Crystal; Symmetry; Method; Result
RbKIn2I4; P2/m; r²SCAN+rVV10; "4p orbital population per Rb atom (occupied states) 6.0; rubidium 4p band centre (filled states only, valence band top at zero) -10.46 eV; 3p orbital population per K atom (occupied states) 6.0; potassium 3p band centre (filled states only, valence band top at zero) -13.47 eV; 5s orbital population per In atom (occupied states) 2.0; indium 5s band centre (filled states only, valence band top at zero) -2.57 eV"
C26H36NiO4P2; P-1, No. 2; r²SCAN+rVV10; "3p orbital population per P atom (occupied states) 2.6; phosphorus 3p band centre (filled states only, valence band top at zero) -4.38 eV; 2p orbital population per O atom (occupied states) 4.7; oxygen 2p band centre (filled states only, valence band top at zero) -4.88 eV"
MgMn3C; P4mm, No. 99; r2SCAN; "3d orbital population per Mn atom (occupied states) 5.6; centre of gravity of the occupied Mn 3d states with respect to the Fermi energy -2.69 eV; 2p orbital population per C atom (occupied states) 3.7; centre of gravity of the occupied C 2p states with respect to the Fermi energy -4.32 eV"
Sc6Mg2CN; Fm-3m, No. 225; r2SCAN; "3d orbital population per Sc atom (occupied states) 1.8; centre of gravity of the occupied Sc 3d states with respect to the Fermi energy -1.48 eV; 2p orbital population per C atom (occupied states) 3.6; centre of gravity of the occupied C 2p states with respect to the Fermi energy -2.52 eV; 2p orbital population per N atom (occupied states) 4.3; centre of gravity of the occupied N 2p states with respect to the Fermi energy -4.05 eV"